DFT results

compound; case; theory; remark; activation energy (E_a) relative to the adsorbed reactant state [eV]
the reaction Ru(tmm)(CO)* → Ru(tmm)* + CO* on Ru(0001); tmm: trimethylenemethane; RPBE//rev-vdW-DF2; -; 0.44
elementary step Mo(PF₂)(PF₃)* + * → Mo(PF₃)* + PF₂* on Mo(110); -; optB88-vdW//rev-vdW-DF2; the same calculation in rev-vdW-DF2 missed its lab check; 0.25